Task: estimate the PBEsol + spin-orbit coupling result for AuRhMg2 in #123.
Answer: ħω_max 44 meV

Q: What does PBEsol + spin-orbit coupling give for Pt2Mo in #71?
A: The ħω_max is 29 meV.

Q: What does r²SCAN give for Ru6ScP4 in #187?
A: The ħω_max is 56 meV.

Task: estimate the r²SCAN result for La3Te4 in I-43d.
Answer: ħω_max 16 meV

Task: estimate the PBEsol + spin-orbit coupling result for TaV4W in F-43m.
Answer: ħω_max 52 meV

Task: estimate the r²SCAN result for BaPtIn2 in Cmcm.
Answer: ħω_max 19 meV

Q: What does PBEsol + spin-orbit coupling give for Ta2Te in P4/nmm?
A: The ħω_max is 23 meV.

Q: What does r²SCAN give for Al4NiEr in #63?
A: The ħω_max is 52 meV.

Task: estimate the PBEsol on HSE06 bands result for hole carriers in hexagonal yttrium oxide in #164.
Answer: ħω_max 81 meV

Q: What does PBEsol + spin-orbit coupling give for Nb3AsTe3 in P63/m?
A: The ħω_max is 34 meV.

Q: What does r²SCAN give for Pt4Si in #129?
A: The ħω_max is 52 meV.

Q: What does PBEsol on HSE06 bands give for conduction electrons in 2H-copper aluminum oxide?
A: The ħω_max is 105 meV.

Q: What does r²SCAN give for Zn11Sr in #141?
A: The ħω_max is 28 meV.

Task: estimate the r²SCAN result for GaRh2La2 in #64.
Answer: ħω_max 30 meV

Q: What does r²SCAN give for Pt2Te3 in #166?
A: The ħω_max is 22 meV.

Task: estimate the PBEsol + spin-orbit coupling result for Ti2HfN3 in #71.
Answer: ħω_max 83 meV